## Hf3S4Se4Zr [P3m1], freestanding sheet, 2-layer
HSE06@PBE results
remark: doubtful
ionization energy: 6.16 eV

## CdSeTeZn (11-20) [R3m], d_slab = 10.9 Å
r2SCAN meta-GGA results
ionization energy: 5.72 eV

## HfS8SnZr2 [Cm], freestanding sheet, 2-layer
DFT-LDA results
ionization energy: 6.55 eV

## In2AlP2As [P3m1], (11-20) surface, 6.2 Å film
DFT-LDA results
ionization energy: 5.35 eV